DFT results

Task: estimate the DFT-LDA result for a (112̄0) slab of CoPd [R3̄m] (8.0 Å thick).
Answer: work function 4.68 eV

Q: What does DFT (PBEsol) give for v_{W}× in a sheet of WSeTe (36-atom simulation cell) (remark: doubtful)?
A: The work function is 4.87 eV.

Task: estimate the revPBE result for a (001) slab of WGe₂ [I4/mmm] (4.1 Å thick).
Answer: work function 4.44 eV

Q: What does DFT (PBE) give for a (100) slab of LaNiSi [I4₁md] (4.2 Å thick)?
A: The work function is 2.72 eV.

Q: What does DFT (PBE) give for a sheet of 3R-NbS2 [R3m] (3 layers)?
A: The work function is 6.07 eV.

Task: estimate the rev-vdW-DF2 result for the (110) surface of MgAg2Al [Fm-3m] (6.9 Å film).
Answer: work function 4.46 eV

Q: What does vdW-DF give for a (100) slab of In₂GaAl₃As₆ [C2/m] (20.4 Å thick)?
A: The work function is 4.33 eV.

Task: estimate the DFT (PBE) result for a (110) slab of NbP [I4₁md] (8.3 Å thick).
Answer: work function 3.94 eV

Task: estimate the DFT (r2SCAN) result for the (10-10) surface of Co2PtSi6 [P-3m1] (13.2 Å film).
Answer: work function 4.98 eV

Task: estimate the BLYP result for a (0001) slab of Rh₃Al [P6₃/mmc] (4.3 Å thick).
Answer: work function 4.50 eV

Q: What does DFT (r2SCAN) give for a sheet of Nb2CS2?
A: The work function is 5.66 eV.

Q: What does DFT-LDA give for the (110) surface of PtNiGeSi [P4mm] (9.5 Å film)?
A: The work function is 5.03 eV.